Simulation summary

formula	symmetry	theory	ρ(300 K) [uOhm cm]	observed
rhombohedral GeSc$_2$Se	R$\bar{3}$m	r2SCAN	25.0	-
tetragonal Al$_2$Zr$_3$	P4$_2$/mnm	r2SCAN	120.0	resistivity = 85 μΩ cm (293 K)